compound  space group  system  theory  remark  result
Si(110), with one H on each top Si atom  -  ordered monolayer of the alkene C12H7F17 (Si-H* + R-CH=CH2 → Si-CH2CH2R*, R = 1H,1H,2H,2H-perfluorodecyl)  rev-vdW-DF2  not checked against measurements; a small difference, which magnifies errors  reaction energy per additional molecule as coverage goes from 2.39 to 3.19 nm⁻² (negative if favourable) -2.1 eV
Al2 Cu1  I4/mcm  randomly distributed substitutional W on Al sites, concentration 9% on the aluminum sublattice, 6.2 per 100 sites overall, frozen ions, orientationally averaged  r2SCAN + Kubo-Greenwood on PBEsol geometries  -  ρ_0 91.5 μΩ·cm; residual electrical resistivity normalized by defect concentration 15 μΩ cm per % of sites
Ni1 Si1  Pnma  As_Si–O_Ni pair with O off-center, MnP-type lattice, 96-site simulation cell, pair at r = 4.28 Å, nominal site separation 3.93 Å, coordination shells share no host atoms, 3 Si around O  r²SCAN  -  minimum O-Si distance 1.73 Å; offset Δr(O) from the lattice site 1.15 Å
a bilayer of PtSSe (Se-Pt-S from the bottom) on PtSe2 in AbC AbC stacking  -  sites lettered from the bottom, anions in capitals, strained to a common lattice  rev-vdW-DF2  not checked against measurements; sensitive to the choice of valence shells  d_int (distance between the layers' facing atomic planes) 2.687 Å
amorphous In-Ga oxide (In:Ga = 1:1)  -  O atom (neighbours Ga at 1.90 Å (which has 3 O), In at 2.16 Å (6 O), In at 2.20 Å (5 O); 4.43 Å from the defect) at an O vacancy holding one H (charge 0; as H on metal; the missing O was bonded to 1 In and 2 Ga; nearest metals Ga at 1.8 Å, In at 2.1 Å, Ga at 2.8 Å, In at 3.5 Å and Ga at 3.7 Å)  r²SCAN  not checked against measurements; a learned potential made the glass; it may ionize in a larger cell; this form is never the stable one in HSE06  ¹⁷O isotropic hfcc -63.6 MHz; ¹⁷O hyperfine coupling A_xx (smallest-magnitude principal value) -51.9 MHz; ¹⁷O hyperfine tensor eigenvalue of second-largest magnitude -52.2 MHz; ¹⁷O HFC tensor principal value of greatest magnitude -86.7 MHz
aqueous-phase attack of the OH⁻ ion that cleaves the Si–N bond of Si(NH2)2(OH)-NHSiH3 (a cluster representing silicon nitride)  -  2 extra explicit H2O, [etchant] = 1 M, associative pathway  ωB97M-V/C-PCM//B3LYP-D4  this method missed its lab check; ωB97M-V's Si-N barriers are far below those from measured etch rates  Gibbs energy of activation at 25 °C taken as the largest increase from the reactants or any preceding minimum 56.8 kJ/mol; log10 of the pseudo-first-order Eyring rate constant per bond in s⁻¹ at 25 °C and 1 mol/L etchant 2.8
cubic CdTe  -  I_Te defect, minimum-energy configuration at every charge state  HSE06  not checked against measurements  change in defect formation energy at -1.5% volumetric strain under hydrostatic deformation, charge state +1, Fermi level at the VBM 56 meV; change in defect formation energy at +1.5% volumetric strain under hydrostatic deformation, charge state +1, Fermi level at the VBM -55 meV; formation energy at -2% (001) biaxial strain relative to the unstrained crystal, charge state +1, Fermi level at the valence band maximum 102 meV; formation energy at +2% (001) biaxial strain relative to the unstrained crystal, charge state +1, Fermi level at the valence band maximum 35 meV; change in defect formation energy at -1% strain under uniaxial stress along [110], charge state +1, Fermi level at the VBM 52 meV; change in defect formation energy at +1% strain under uniaxial stress along [110], charge state +1, Fermi level at the VBM 10 meV
reactant complex of the gas-phase reaction Al(CH3CH(CH3)O)(CH3)2 + Si(OH)3(Si(OH)3) → Al(CH3CH(CH3)O)(Si(OH)3)(CH3) + Si(OH)3(CH3)  -  singlet; second reactant: a molecular model of an oxygen vacancy, which is an Si-Si bond; surface modeled: silica  ωB97X-D3(BJ)  -  r(Si–C) for the bond made in the reaction 4.53 Å; Si-C Mayer bond order (bond formed by the reaction) 0.00
Si2 Ta1  P6222  O bound to the Ta vacancy, O at a site neighboring 3 Si  RPBE on rescaled r2SCAN geometries  not checked against measurements  interstitial O–vacancy binding energy without zero-point correction (positive = attractive) 1.75 eV; trapping energy of interstitial oxygen at the vacancy (positive if trapping is favourable, including r2SCAN zero-point energy) 1.75 eV
α-quartz SiO2  P3221  Hg on Si's site, charge +1, spin 3/2, about C1 symmetry, nucleus: Si with 4 O at 1.60 to 1.67 Å, 1.67 Å from the atom with the most spin  HSE06  a lower, rearranged state exists; the ground state is unsure; the isotropic part lacks core polarization  isotropic hyperfine constant a(²⁹Si) 11.1 MHz; ²⁹Si anisotropic hyperfine parameter b (with A∥ = a + 2b) -0.33 MHz
amorphous Si3N4 slab with 4.3 F/nm² and 4.3 NH/nm² on its surface  -  F atom (in F5W; bonded to W; one of 5 alike) of reacted WF6 (split into F5W (on N) and F (on Si)), adsorbate coverage of 0.86 per nm²  PBEsol ΔSCF on r2SCAN+rVV10 geometries  not checked against measurements; one small patch, and a learned potential made the glass; the surface is metastable, as it has a lower form; other products may be lower; less sure, as electrons probably drifted into a level that the hole pulls down  E_B(F 1s) − E_B(F 1s, F bonded to W in WF6 gas) -2.67 eV
uncovered (111) face of copper  -  C atom (bonded to 3 H and C) of intact adsorbed AlH3(NEtMe2), adsorbate coverage of 1.14 per nm²  PBEsol ΔSCF on r2SCAN+rVV10 geometries  not checked against measurements; at best metastable, as a reacted form is lower; the hole is probably overscreened in this small cell; a charge-transfer final state, so the main line may lie higher  core-level C 1s binding-energy shift (relative to C bonded to 3 H and C in gaseous AlH3(NEtMe2), after adding the adsorbate-free surface's work function) -0.14 eV
zinc-blende GaP  -  Mg_Ga defect, charge -1, atom: Ga with 4 P at 2.32 to 2.37 Å, 3.9 Å from the defect  r²SCAN  -  ground-state Bader charge of Ga 0.80 e; Δq_Bader(Ga) relative to the pristine bulk 0.00 e
SiC  P63mc  N on C's site at the Si core of the Frank partial of vacancy type, 4H polytype, Burgers vector 1/4[0001], line along ⟨11-20⟩, fault plane (0001), lowest core structure found, one defect per 12.3 Å of line  HSE06 on r2SCAN geometries  not checked against measurements  ground-state charge of the core-segregated defect with E_F at the middle of the band gap 1 e; equilibrium charge state q in the bulk for E_F = E_VBM + E_g/2 1 e; ε(+1/0) − E_VBM,bulk at the core 1.81 eV
Ru(acac)2(CO)2* → Ru(acac)(CO)2* + acac* on Ru(0001) with 5.0 O nm⁻² preadsorbed  -  1.59 nm² cell, acac: acetylacetonate  harmonic transition-state theory on rev-vdW-DF2  this method missed its lab check on clean surfaces' barriers; a lower path may have been missed; any barrier to entering the layer is left out; DFT didn't follow the whole path; may be too fast, as any rise to the separated fragments isn't counted  log10(reaction probability per collision from the gas) at 300 °C, site blocking by the layer ignored 0.0
Al(C2H5)3Cl(a) → Al(C2H5)2Cl(a) + C2H5(a), RuAl(110), Al/Ru termination  -  -  harmonic transition-state theory on RPBE//rev-vdW-DF2  -  lg(k_rev/s⁻¹) at 300 °C, site-normalised, unit coverages 2.5
tetragonal GeO2  -  Tc_Ge defect, minimum-energy configuration at every charge state  HSE06  the supercell may bias an open shell's anisotropy; not checked against measurements  change in defect formation energy at -1.5% volumetric strain under hydrostatic deformation, charge state +1, Fermi level at the VBM 103 meV; change in defect formation energy at +1.5% volumetric strain under hydrostatic deformation, charge state +1, Fermi level at the VBM -100 meV; formation energy at -2% (001) biaxial strain relative to the unstrained crystal, charge state +1, Fermi level at the valence band maximum 107 meV; formation energy at +2% (001) biaxial strain relative to the unstrained crystal, charge state +1, Fermi level at the valence band maximum -110 meV; change in defect formation energy at -1% strain under uniaxial stress along [100], charge state +1, Fermi level at the VBM 8 meV; change in defect formation energy at +1% strain under uniaxial stress along [100], charge state +1, Fermi level at the VBM -22 meV
amorphous In-Zn-O with In:Zn = 2:1  -  In atom (with a share of the trapped electrons; neighbours O at 2.08, 2.25, 2.36 and 2.49 Å; nearest metal Zn at 2.76 Å; 1.8 Å from the defect) at an O vacancy with one H 4.4 Å away (charge -1; as H on metal; the missing O was bonded to 2 In and 2 Zn; the metals nearest to the vacant site are In at 1.8 Å, In at 2.0 Å, Zn at 2.2 Å, Zn at 3.2 Å and In at 3.5 Å)  HSE06 ΔSCF on r2SCAN geometries  not checked against measurements; a learned potential made the glass; the structure isn't a minimum in HSE06; it may ionize in a larger cell; metals trap two of the electrons, and in HSE06 such forms are almost never as stable as charge +1; without the cell's charged background, about 0.2 eV higher per unit of positive charge  XPS chemical shift ΔE_b of the In 3d level relative to its mean in the defect-free film -0.34 eV
amorphous In-Ga-Zn oxide (In:Ga:Zn = 1:3:6)  -  Zn atom (bonded to 4 O; to 5 O without the defect; 2.52 Å from the defect) at an O vacancy (charge +2; the missing O was bonded to 2 Ga and 1 Zn; nearest metals Ga at 2.0 Å, Zn at 2.5 Å, Zn at 3.1 Å, Ga at 3.2 Å and Zn at 3.4 Å)  r²SCAN  not checked against measurements; a learned potential made the glass; includes a lasting rearrangement of the glass; without the cell's charged background, about 0.2 eV higher per unit of positive charge; with the core hole its sign may differ  Zn 1s binding energy shift without final-state effects, relative to the Zn average in the defect-free film 0.12 eV; Zn 1s binding energy shift without final-state effects, relative to the same atom in the absence of the defect 0.45 eV
a Ge dangling bond (backed by two Ge and one Si) with added Cl near the interface of SiO2 on relaxed Si0.25Ge0.75(001)  -  0.5 Å into the Si0.25Ge0.75 from interface 2  HISS  one site in one model; the site was built around H, so may be tight; a lower structure may be missing; not checked against measurements  final-minus-initial energy of the passivation reaction, exchanging atoms with molecular Cl2, at E_F = E_v + E_g/2 of Si0.25Ge0.75 -1.86 eV; passivation energy E_pass (HCl in, 1/2 H2 out, negative = exothermic) at midgap Fermi level of Si0.25Ge0.75 -0.84 eV
Ir  Fm-3m  ledge along [1-12] on the (110)-oriented surface, no reconstruction, monolayer-high, from the (5 3 -1) vicinal surface with 4.4 Å wide terraces  r2SCAN+rVV10 on rescaled PBEsol geometries  rough, as it depends on the slab's thickness; such dipoles came out smaller than the few measured ones  step dipole moment per repeat unit (positive when it reduces the work function) -0.064 D
Eu-doped polar orthorhombic HfO2 (Pca2₁) with Eu on 6.25% of cation sites and charge-compensating vacancies on 1.56% of O sites  -  mechanically free, single SQS configuration Hf30Eu2O63, uniform polarization flip, spacer layers turn polar and polar layers turn into spacers  HSE06 on r2SCAN+rVV10 geometries  not checked against measurements; may be too low, as this method's own top may lie elsewhere; another path to the same state is lower  polarisation switching barrier 50.4 meV per formula unit
CuInP2S6-type AgLaP2Se6 monolayer  -  downward dipole, relaxed starting from a polar structure  r²SCAN  not checked against measurements  a 6.744 Å; thickness from atomic positions (z_max − z_min) 3.53 Å; vertical 2D polarization (up is positive) -1.48 pC/m; electrostatic potential offset of the upper vacuum from the lower vacuum -0.167 V
InGaZnO4  P2/m  Li on Zn's site next to N on O's site, with its cations ordered, on the O site with 2 Ga + 2 Zn neighbours at a mean 2.03 Å, net spin 2 μB at charge +2 and 1 μB at charge +1, in a metastable form at charge +1  HISS + one-dimensional multiphonon theory with HSE06 coupling  one charge is never the lowest (negative U); one vibration describes it poorly; other routes probably dominate; such values missed their lab check badly, and real capture can be far faster  hole trapping cross-section at 300 K, direct multiphonon mechanism, trap charge +1 before capture 5.5e-19 cm²
hydroxylated (001) surface of anatase TiO2 with 4.7 terminal OH groups per nm²  -  surface O atom (bonded to Ti, and to Al of the adsorbate; 0.2 Å below the adsorbate-free surface's top heavy atom) beside the adsorbed product of the step O-H* + AlCl3 → O-AlCl2* + HCl, adsorbate coverage of 0.78 per nm²  PBEsol ΔSCF on r2SCAN+rVV10 geometries  its lab check passed, but had no case like this; the real surface's full reconstruction is left out; the product may have lower forms  BE(O 1s) relative to E_vac of the surface prior to adsorption (single-line experimental calibration) 535.72 eV; ΔE_B(O 1s) relative to the substrate line 0.03 eV
In-Ga-Zn oxide (amorphous, 3:2:1 metal atomic ratio)  -  O atom (bonded to 1 In, 1 Ga and 1 Zn; 3.78 Å from the defect) at an O vacancy with one H 3.5 Å away (charge -1; as H on metal; the missing O was bonded to 1 Ga and 3 Zn; the metals nearest to the vacant site are Zn at 1.5 Å, Ga at 1.7 Å, Zn at 2.0 Å, In at 3.3 Å and Ga at 3.5 Å)  r²SCAN  such values missed their lab check; a learned potential made the glass; metals trap two of the electrons, and in HSE06 such forms are almost never as stable as charge +1  NQCC C_Q for ¹⁷O 5.38 MHz; quadrupolar asymmetry parameter η_Q 0.41
Ti_W in freestanding 1L WSe2 (2H phase, biaxial strain ε = −2%)  -  -  r2SCAN+rVV10  not checked against measurements  zero-charge defect formation energy, elemental metal reservoirs hcp Ti and bcc W -0.68 eV
hydroxylated bixbyite Y2O3(111), with 3.1 bridging OH per nm², after adsorbing 3.1 HCl per nm²  -  reaction HCl(g) → HCl(surface, split or whole), 1.94 nm² cell  RPBE//r2SCAN+rVV10  not checked against measurements; a rebuilt layer, which a real surface needn't reach  average ΔE of reaction over the coverage range from zero to the present coverage -1.53 eV; average ΔE of reaction over the coverage range from 2.1 per nm² to the present coverage -1.25 eV
the reaction CH3CH(CH3)OH* → CH3CH(CH2)OH* + H* on Mo(110) precovered with 8.0 Cl per nm²  -  1.12 nm² cell  r2SCAN+rVV10//rev-vdW-DF2  the same calculation in rev-vdW-DF2 missed its lab check on clean surfaces' barriers; the layer rearranges into a higher form than its reference, and a lower one may exist; the barrier may be too high, as the path starts above the reactants' lowest state  activation barrier relative to the adsorbed reactant 1.55 eV
wurtzite AlN  -  V_Al–B_Al center, defect charge -3, C1 point symmetry  PBEsol at r2SCAN's lattice  the structure may be metastable in r2SCAN  length of the shortest B–N bond at the defect center 1.516 Å
AlH(N(CH3)3) surface species on Al-terminated Ni2Al3(10-11)  -  -  r2SCAN+rVV10//rev-vdW-DF2  the same calculation in rev-vdW-DF2 missed its lab check  E_form using solid Al and CH4, NH3 and H2 gases as references 1.60 eV
C replacing O, plus added H, near the interface of an amorphous HfO2 layer on amorphous InGaZn4O7  -  z = 0.2 Å into amorphous HfO2, with z = 0 at interface 1  r²SCAN  one site in one model; the passivant doesn't stay bonded at the defect; this method missed its lab check  O-H bond length, charge state +7 0.973 Å; oxygen–hydrogen harmonic stretching wavenumber, charge state +7 3658 cm-1; anharmonic ν̃(O–H) stretch, charge state +7 3481 cm-1; harmonic ν̃(O–D) for defect charge +7 2663 cm-1; anharmonic O-D stretch wavenumber at charge state +7 2568 cm-1